| formula | system | method | remark | ¹⁷O quadrupole coupling C_Q (eQV_zz/h) [MHz] |
|---|---|---|---|---|
| low-density amorphous InGaZnO4 (5.24 g/cm³) | O atom (bonded to 2 Ga at 1.76 to 1.79 Å), defect-free, quenched sample 3 | HSE06 on r2SCAN geometries | such values missed their lab check; a learned potential made the glass | -5.69 |